{"formula": "Al₂SiO₅ in non-crystalline form", "case": "reaction Al-O + H2 → Al-H + H-O of one molecule with one Al-O bond, at one 1.74 Å bond picked as typical, with the attacked Al bonded to 4 O, and the leaving O to 3 Al at angles of 100° and 129° to the bond, before the molecule comes", "xc": "r2SCAN+rVV10", "remark": "a learned potential made the glass", "atoms-in-molecules (AIM) charge on the Al undergoing attack [e]": 2.49, "partial charge (Bader) on the leaving O [e]": -1.66}
{"formula": "Al₃O₃N in non-crystalline form", "case": "reaction Al-N + H2 → Al-H + H-N of one molecule with one Al-N bond, at one 1.93 Å bond picked for a low product, with the attacked Al bonded to 2 O and 2 N, and the leaving N to 4 Al at angles of 100°, 107° and 107° to the bond, before the molecule comes", "xc": "r2SCAN+rVV10", "remark": "a learned potential made the glass", "atoms-in-molecules (AIM) charge on the Al undergoing attack [e]": 2.44, "partial charge (Bader) on the leaving N [e]": -2.37}
{"formula": "LaAlO₃ in non-crystalline form", "case": "reaction Al-O + H2S → Al-SH + H-O of one molecule with one Al-O bond, at one 1.73 Å bond picked for a low transition state, with the attacked Al bonded to 4 O, and the leaving O to 2 Al and 1 La at angles of 114° and 138° to the bond, in the product", "xc": "r2SCAN+rVV10", "remark": "a learned potential made the glass; other bonds change too; the attacked bond doesn't fully break", "atoms-in-molecules (AIM) charge on the Al undergoing attack [e]": 2.49, "partial charge (Bader) on the leaving O [e]": -1.53, "Bader charge of the sulfur from the molecule [e]": -0.88, "Bader charge on the transferred H atom [e]": 0.63}